crystal; symmetry; theory; result
Rh2Pt5; C2/m; r2SCAN; "occupation n_4d per Rh atom 8.2; rhodium 4d band centre (filled states only, Fermi level at zero) -2.78 eV; occupation n_5d per Pt atom 8.9; platinum 5d band centre (filled states only, Fermi level at zero) -3.56 eV"
ScZrGe; P4/nmm; r2SCAN; "occupation n_4p per Ge atom 3.4; germanium 4p band centre (filled states only, Fermi level at zero) -2.44 eV"
HgCa2Br6; C2/m; r²SCAN+rVV10; "occupation n_5d per Hg atom 10; band center ε_5d − E_VBM of occupied Hg states -5.41 eV; occupation n_4p per Br atom 5.6; band center ε_4p − E_VBM of occupied Br states -1.45 eV"
IrCoSrAs2; I-4m2; r2SCAN; "occupation n_3d per Co atom 7.9; cobalt 3d band centre (filled states only, Fermi level at zero) -2.15 eV; occupation n_5d per Ir atom 8.0; iridium 5d band centre (filled states only, Fermi level at zero) -3.43 eV; occupation n_4s per As atom 1.7; arsenic 4s band centre (filled states only, Fermi level at zero) -12.05 eV"
In8Ag2Cu3; Cmmm; r2SCAN; "occupation n_5p per In atom 2.1; indium 5p band centre (filled states only, Fermi level at zero) -3.55 eV"
La6Ge2Se3S; C2/m; r²SCAN+rVV10; "occupation n_5d per La atom 2.0; occupation n_4f per La atom 0.2; lanthanum 4f band centre (filled states only, Fermi level at zero) -2.09 eV; occupation n_4s per Ge atom 1.3; germanium 4s band centre (filled states only, Fermi level at zero) -7.62 eV; occupation n_4p per Ge atom 3.0"
ScMoB3; Cmcm; r2SCAN; "occupation n_3d per Sc atom 1.9; scandium 3d band centre (filled states only, Fermi level at zero) -3.01 eV; occupation n_4d per Mo atom 5.0; molybdenum 4d band centre (filled states only, Fermi level at zero) -3.35 eV; occupation n_2p per B atom 2.5; boron 2p band centre (filled states only, Fermi level at zero) -4.30 eV"
Al2Cu2PdFeTi2; P-4m2; r2SCAN; "occupation n_3d per Cu atom 9.7; copper 3d band centre (filled states only, Fermi level at zero) -3.61 eV; occupation n_3p per Al atom 2.7; aluminum 3p band centre (filled states only, Fermi level at zero) -3.23 eV"
C12H14N2NiO8; P-1; r²SCAN+rVV10; "occupation n_2p per N atom 3.5; band center ε_2p − E_VBM of occupied N states -4.99 eV; occupation n_1s per H atom 0.5; band center ε_1s − E_VBM of occupied H states -7.05 eV; occupation n_3d per Ni atom 8.2; band center ε_3d − E_VBM of occupied Ni states -1.30 eV"
V4CP2N; P-3m1; r2SCAN; "occupation n_2p per N atom 4.1; nitrogen 2p band centre (filled states only, Fermi level at zero) -6.53 eV"
1T-Sc2CCl2; P-3m1; r²SCAN+rVV10; "occupation n_3d per Sc atom 1.7; occupation n_2p per C atom 3.6; band center ε_2p − E_VBM of occupied C states -0.94 eV; occupation n_3p per Cl atom 5.4; band center ε_3p − E_VBM of occupied Cl states -3.79 eV"
NiAsP; Pmn2_1; r2SCAN; "occupation n_3p per P atom 3.5; phosphorus 3p band centre (filled states only, Fermi level at zero) -4.13 eV"
AgZn4Ga5; C2/m; r2SCAN; "occupation n_4p per Ga atom 2.3; gallium 4p band centre (filled states only, Fermi level at zero) -4.13 eV"
Np(P2S6)2; I41/a; r2SCAN; "occupation n_6d per Np atom 2.2; occupation n_5f per Np atom 3.9; band center ε_5f − E_VBM of occupied Np states -0.66 eV; occupation n_3p per P atom 2.8; occupation n_3p per S atom 4.4; band center ε_3p − E_VBM of occupied S states -2.40 eV"
AlCuI2Br2; C2; r²SCAN+rVV10; "occupation n_3d per Cu atom 9.9; band center ε_3d − E_VBM of occupied Cu states -0.69 eV; occupation n_3p per Al atom 1.7; occupation n_5p per I atom 5.3; band center ε_5p − E_VBM of occupied I states -2.60 eV; occupation n_4p per Br atom 5.4"
V2CrTe6; C2/m; r²SCAN+rVV10; "occupation n_3d per Cr atom 5.0; chromium 3d band centre (filled states only, Fermi level at zero) -1.80 eV; occupation n_3d per V atom 3.9; vanadium 3d band centre (filled states only, Fermi level at zero) -1.74 eV; occupation n_5s per Te atom 1.9; tellurium 5s band centre (filled states only, Fermi level at zero) -10.98 eV"